Simulation summary

With r2SCAN+rVV10, we obtain for the Pd(111)/ZnGa2O4(001) (spinel structure) interface (remark: this method failed a lab check: a work of adhesion's change between two substrates) a work of separation of 1.39 J/m², a work of adhesion (at most twice the metal's surface energy) of 1.39 J/m² and a contact angle of 105 degrees.
Calculations on Pm-3m ZrIr3(111) on Fm-3m Au(111) with r2SCAN+rVV10 yield a work of separation of 3.57 J/m², a shortest distance across of 2.81 Å and a contact potential of -0.507 eV.
Calculations on tetragonal dimolybdenum nitride with r2SCAN yield a density of 9.53 g/cm³, an energy above competing phases of 44 meV/atom, a cohesive energy of 5.67 eV/atom and a states at Fermi level of 0.68 per eV per atom. Measurements on it find a density of 9.3 g/cm³ (β, tetragonal).
With r2SCAN+rVV10 with HSE06 band edges, we obtain for the GaSe(0001) [P63/mmc]/SnO2(100) interface a valence offset (film less substrate) of 3.05 eV and a conduction offset (film less substrate) of 1.99 eV.